Computed values

[r2SCAN+rVV10] H-covered Si(110), reaction GeH3(g) + H* → GeH4(g) (abstraction by a radical) at a surface Si atom, 1.25 nm² cell (remark: this method missed its lab check on barriers; no saddle was found): ΔE‡ (from the start of the path) = 0.00 eV, overall barrier height, largest energy difference between any state and a later, higher one, counting desorption = 0.15 eV
[RPBE//r2SCAN+rVV10] amorphous SiO2 with 4.1 F/nm², ligand transfer F* + Hacac → acac* + HF, which hands acac to a top Si atom (originally bonded to 3 O and 1 F), cell area 1.45 nm² (remark: r2SCAN+rVV10 missed its lab check on barriers; a higher saddle may lie on the way; one patch of a glass that a learned potential made): E_a from the adsorbed state = 1.01 eV, transition state energy with respect to the separated reactants = 1.41 eV, reverse barrier height referenced to the adsorbed products = 0.30 eV, maximum energy climb along the path through desorption, from any state to a later one = 1.43 eV
[RPBE//r2SCAN+rVV10] otherwise H-passivated Si(001)-2×1 surface, reaction GeCl4(g) → GeCl3* + Cl* (dissociative adsorption; GeCl3 goes to the Si atom and Cl to the Ge atom) at neighbouring atoms of two dimers in one row (bare Si and bare Ge), surface supercell of 2.36 nm² (remark: r2SCAN+rVV10 missed its lab check on barriers; a lower path may exist): E_a from the adsorbed state = 0.42 eV, E_TS relative to separated reactants = 0.64 eV, reverse activation energy = 2.52 eV, effective energy barrier (largest climb from any state to any later state on the path) = 0.64 eV
[ωB97M-V//r2SCAN+rVV10] β-Si3N4(0001) bearing 6.0 NH2 groups and 6.0 NH groups per nm², reaction N-SiH3* + NH3 → N-SiH2(NH2)* + H2 (co-reactant's ligand exchange; following N-H* + SiH3(NiPr2) → N-SiH3* + HNiPr2; the grafted Si is bonded to one NH of the surface), surface supercell of 1.50 nm² (remark: r2SCAN+rVV10 missed its lab check on barriers): E_a from the adsorbed state = 1.44 eV, E_TS relative to separated reactants = 1.19 eV, E_b,rev referenced to the adsorbed products = 1.74 eV